Computed values

formula  symmetry  functional  result
Sc2Hf2N3  C2/m  DFT (r2SCAN)  product of resistivity and electron mean free path along the least favourable axis 22.3 ×10⁻¹⁶ Ω m²
Ca2Ni3Ga4  Fmmm  DFT (r2SCAN)  interband contribution to ε_2 at 3 eV 11; interband contribution to ε_2 at 5 eV 5.1
TaNbRuPt  Pmmm  DFT (r2SCAN)  interband contribution to ε_2 at 0.5 eV 69; interband contribution to ε_2 at 0.75 eV 30; interband contribution to ε_2 at 1 eV 16; interband contribution to ε_2 at 1.25 eV 13; interband contribution to ε_2 at 1.5 eV 17; interband contribution to ε_2 at 2 eV 27
Ni2IrTe6  C2/m  r2SCAN+rVV10  Fermi-level DOS projected onto Ni 3d orbitals (per eV per Ni atom) 0.32; Fermi-level DOS projected onto Ir 5d orbitals (per eV per Ir atom) 0.20; Fermi-level DOS projected onto Te 5s orbitals (per eV per Te atom) 0.016; Fermi-level DOS projected onto Te 5p orbitals (per eV per Te atom) 0.31
Ca6Te5Se  C2/m  r2SCAN+rVV10  shear modulus of elasticity 28.7 GPa; tensile modulus 70.5 GPa; negative ratio of transverse to axial strain 0.23; theoretical density 4.29 g cm⁻³; bulk modulus 43.2 GPa; universal anisotropy index (5G_V/G_R + K_V/K_R − 6) 0.52
TiV5  Cmmm  DFT (r2SCAN)  product of resistivity and electron mean free path along the least favourable axis 10.7 ×10⁻¹⁶ Ω m²
Ba3CoMn2O9  C2/m  r2SCAN + spin-orbit coupling  MAE per unit volume 0.30 MJ/m³; magneto-crystalline anisotropy energy E_MCA 0.12 meV per magnetic atom
WPt3  Pmmn  DFT (r2SCAN)  interband contribution to ε_2 at 0.5 eV 37; interband contribution to ε_2 at 0.75 eV 37; interband contribution to ε_2 at 1 eV 32; interband contribution to ε_2 at 1.25 eV 42; interband contribution to ε_2 at 1.5 eV 35; interband contribution to ε_2 at 2 eV 38